Computed values

interstitial H near the interface of SiO2 on Si0.75Ge0.25(001) strained to Si, 8.3 Å into the Si0.75Ge0.25 from interface 1, bonded to 1 Ge + 1 Si at charge +1, bonded to 1 Si at charge -1 by hybrid DFT (HSE06) (remark: one site in one model; a metastable level; this method missed its lab check) -> transition level above valence band of amorphous SiO2 (0/-1) 3.96 eV, transition level below conduction band of amorphous SiO2 (0/-1) 3.51 eV
near-interface oxygen vacancy in a-SiO2/a-InGaZnO4, structural model 2, 1.7 Å into the amorphous SiO2 from interface 1, at a site bonded to 2 Si by hybrid DFT (HSE06) (remark: one site in one model; a metastable level; a nearby site is lower; a lower state of another sort isn't counted; includes a wider rearrangement of the stack; not converged with the cell's size; this method missed its lab check) -> transition level above valence band of amorphous SiO2 (+1/0) 3.22 eV, transition level below conduction band of amorphous SiO2 (+1/0) 4.26 eV
a Si vacancy near the interface of SiO2 on 4H-SiC(11-20), 3.8 Å into the 4H-SiC from interface 2, at a site bonded to 4 C by hybrid DFT (HSE06) (remark: one site in one model; the defect moves or rebonds away from this site; this method missed its lab check) -> transition level above valence band of amorphous SiO2 (+1/0) 4.16 eV, transition level below conduction band of amorphous SiO2 (+1/0) 3.31 eV, transition level above valence band of 4H-SiC (0/-1) 2.07 eV, transition level below conduction band of 4H-SiC (0/-1) 1.06 eV, transition level above valence band of amorphous SiO2 (0/-1) 4.19 eV, transition level below conduction band of amorphous SiO2 (0/-1) 3.28 eV
interstitial H near the interface of orthorhombic Hf0.5Zr0.5O2(100) on amorphous SiO2, 0.9 Å into the amorphous SiO2 from interface 1, bonded to 1 O at charge +1, bonded to 1 Si at charge -1 by hybrid DFT (HSE06) (remark: one site in one model; a metastable level; the H stays a proton, with its electrons on the stack's own atoms; this method missed its lab check) -> transition level above valence band of amorphous SiO2 (0/-1) 3.10 eV, transition level below conduction band of amorphous SiO2 (0/-1) 4.37 eV
interstitial H near the interface of SiO2 on Si(001) under 1.5% biaxial tension, 8.2 Å into the Si from interface 1, bonded to 2 Si at charge +1, bonded to 1 Si at charge -1 by hybrid DFT (HSE06) (remark: one site in one model; a metastable level; this method missed its lab check) -> transition level above valence band of amorphous SiO2 (0/-1) 4.17 eV, transition level below conduction band of amorphous SiO2 (0/-1) 3.31 eV
missing N atom near the interface of a SiO2 film on GaN(1-100), 4.4 Å into the GaN from interface 2, at a site bonded to 4 Ga by hybrid DFT (HSE06) (remark: one site in one model; this method missed its lab check) -> transition level above valence band of amorphous SiO2 (+1/0) 4.24 eV, transition level below conduction band of amorphous SiO2 (+1/0) 3.23 eV, transition level above valence band of GaN (0/-1) 3.14 eV, transition level below conduction band of GaN (0/-1) 0.07 eV, transition level above valence band of amorphous SiO2 (0/-1) 4.41 eV, transition level below conduction band of amorphous SiO2 (0/-1) 3.06 eV